Computed values

1. 4H-SiC (P6₃mc, no. 186), C-on-Si antisite neighboring a vanadium-on-Si substitution, 4H host, defect with charge +1 and Cs point-group symmetry: RPBE at r²SCAN's lattice (remark: the defect has a further local mode, which wasn't calculated) mean distance from C to 4 C neighbours (for the defect's C) 1.657 Å